| crystal | symmetry | case | method | density of states within about 0.4 eV of the Fermi energy [states/eV per atom] |
|---|---|---|---|---|
| In2SbSe | P4/mmm | Pb on the In site (next to 2 Sb and 4 Se), on 1 of 16 sublattice sites | HSE06 | 0.272 |
| ZrTa2MoSiGe | C2 | - | BLYP | 0.716 |